Calculated properties

the aqueous cleavage of the Si-O bond of Si(OH)3-OH by HF2⁻, 3 further explicit waters, etchant at 1 mol/L, associative path by LC-ωPBE-D3(BJ)/SMD//B3LYP-D4 (remark: this method missed its lab check; the change with temperature is unreliable) → log10 of the Eyring rate constant per bond (s⁻¹) at 80 °C and 1 M etchant 3.1
RhAl [Pm-3m], free-standing 1.84 nm diameter [100] nanowire, 60 atoms per repeat, as Al30Rh30, 300 K, current along the wire by PBEsol on rescaled r²SCAN geometries (remark: not checked against measurements) → ballistic conductance G_b with E_F shifted by -0.2 eV 19.9 G₀, ballistic conductance G_b with E_F shifted by -0.1 eV 17.3 G₀, ballistic conductance G_b with E_F shifted by +0.1 eV 17.5 G₀, ballistic conductance G_b with E_F shifted by +0.2 eV 18.9 G₀
InGaZnO4 quenched into the amorphous state at 3 K ps⁻¹, O atom (neighbours Ga at 1.84 Å (which has 4 O), In at 2.04 Å (4 O), Zn at 2.05 Å (4 O); 2.81 Å from the defect) at an O vacancy (charge +1; the missing O was bonded to 3 In; nearest metals In at 2.1 Å, In at 2.2 Å, In at 2.3 Å, Zn at 2.9 Å and Ga at 3.4 Å) by HSE06 on r²SCAN geometries (remark: a learned potential made the glass; this form is never the stable one in HSE06) → spin-up minus spin-down s-electron count in the atomic PAW sphere 0.006 electrons, p component of the local spin magnetization in the PAW sphere 0.046 electrons
CH3 overlayer on CoAl(110) with both Al and Co exposed, surface cell area 0.91 nm² by rev-vdW-DF2 (remark: not checked against measurements) → average adsorption energy per adsorbate at a coverage of 1.1 nm⁻² (negative if bound) -2.30 eV, average adsorption energy per adsorbate at a coverage of 3.3 nm⁻² (negative if bound) -2.30 eV, average adsorption energy per adsorbate at a coverage of 4.4 nm⁻² (negative if bound) -2.30 eV, average adsorption energy per adsorbate at a coverage of 6.6 nm⁻² (negative if bound) -2.06 eV, average adsorption energy per adsorbate at a coverage of 7.7 nm⁻² (negative if bound) -1.97 eV, average adsorption energy per adsorbate at a coverage of 8.8 nm⁻² (negative if bound) -1.88 eV
quartz-type germanium oxide, fluorine–vacancy defect pair (F_O–v_Ge), ground-state structure at each charge state q by hybrid DFT (HSE06) (remark: the supercell may bias an open shell's anisotropy; not checked against measurements) → lowest principal value of the force dipole tensor at defect charge q = 0 (positive when it dilates the crystal) -11.5 eV, intermediate principal elastic dipole component, charge 0 (sign convention: positive = expansive) -0.9 eV, elastic dipole tensor, max. principal value (q = 0, > 0 for expansion) 6.8 eV
CHCOH(ads) on Ru(0001) by RPBE//rev-vdW-DF2 (remark: the same calculation in rev-vdW-DF2 missed its lab check) → E_ads (negative if bound) -2.76 eV, formation energy (gas-phase references: CH4, H2O, H2) 2.88 eV
bare Au(111), ordered monolayer of the alkyne C10H18 (R-C≡CH → RCC* + ½ H2, R = octyl), 4.58 molecules per nm², 1 per cell by optB88-vdW on rev-vdW-DF2 geometries (remark: not checked against measurements; noisy by about 0.05 eV; without the herringbone reconstruction) → work function Φ of the uncoated substrate 5.46 eV
interstitial N at the (114)[1-10] symmetric tilt grain boundary in C11b MoSi2, solute in its most stable interstitial site, area per solute 0.81 nm² by DFT (r2SCAN) (remark: not checked against measurements) → segregation energy relative to an interstitial site in bulk MoSi2 (negative = favourable) -2.61 eV
coincidence interface of Ir(111) with N-terminated TiN(111), coincidence-site match of 16:13 surface cells, θ = 13.9°, TiN strain 0.8%, 0.8% by DFT-PBEsol (remark: not checked against measurements; an idealized interface) → work of cleaving inside the Ir, leaving its interfacial layer attached 5.13 J m-2
hydroxylated monoclinic HfO2(-111), with 2.3 terminal OH and 2.3 bridging OH per nm², Si atom (in C5H13O2Si; bonded to 2 O and C, and to 2 O of the surface) of the adsorbed product of the step O-H* + Si(nPr)(OMe)3 → O-Si(nPr)(OMe)2* + MeOH, coverage 0.76 per nm² by PBEsol ΔSCF on r²SCAN+rVV10 geometries (remark: its lab check passed, but had no case like this; the product may have lower forms) → silicon 2p3/2 ionisation energy referred to the adsorbate-free surface's vacuum level after calibration against a single measured line 106.61 eV
the reaction CH3NHCH* → CH3NHC* + H* on Si-terminated CoSi2(111) by harmonic transition-state theory on RPBE//rev-vdW-DF2 → log10 of the forward rate constant in s⁻¹ at 200 °C 6.7, log10 of the forward rate constant in s⁻¹ at 300 °C 8.0, log10 of the forward rate constant in s⁻¹ at 400 °C 9.0, log10 k_b (s⁻¹ per site, unit coverages) at 300 °C 5.7
C adlayer on δ-Ni2Si (100) with Ni termination, indexed with b < a < c, surface cell area 1.05 nm² by rev-vdW-DF2 (remark: the surface itself rearranges) → surface work function at 3.8 adsorbates/nm² 5.17 eV, mean Bader charge per adsorbate at 3.8 per nm² -1.17 e, surface work function at 5.7 adsorbates/nm² 5.25 eV, mean Bader charge per adsorbate at 5.7 per nm² -1.18 e